Q: What does r²SCAN give for gallium(III) antimonide ([001]–[110] shear strain: +1.2%)?
A: The min. optical phonon freq. at Γ (imag. as negative) is 221.6 cm-1.